Formula	Symmetry	System	Theory	Remark	Formation energy [eV]
InMg8	I4/mmm	neutral oxygen interstitial defect, 27-atom cell, Mg-rich growth conditions	PBEsol	-	-4.03
GaInSeTe	P3m1	neutral selenium vacancy defect (site 2 of 3), pure-element reservoirs, 36-atom supercell	HSE06+D3(BJ)	doubtful: it includes the strain energy of another functional's geometry	3.30
Cd4Mg2Se3Te3	Cm	neutral selenium vacancy defect (site 2 of 3), pure-element reservoirs, 36-atom supercell	PET-OMAD-S (machine-learned potential)	-	3.03
CoPS	Pmn21	neutral Co-on-S antisite, 24-atom cell, from the pure elements	r²SCAN+rVV10	-	3.96
Au3Ba2Si	Pmm2	neutral carbon interstitial defect, pure-element reservoirs, 24-atom supercell	LDA	doubtful: it includes the strain energy of another functional's geometry	0.61
PdCoTi4	P4/mmm	neutral titanium vacancy defect (13-fold site), pure-element reservoirs, 24-atom supercell	r²SCAN+rVV10	-	3.41
Hf5Te8	C2/m	neutral hafnium vacancy defect (site 3 of 3), 26-atom cell, Hf-rich growth conditions	PBEsol	-	1.95
TiCsTe2	C2/c	neutral tellurium on the titanium site, pure-element reservoirs, 32-atom supercell	HSE06	doubtful: it includes the strain energy of another functional's geometry	3.29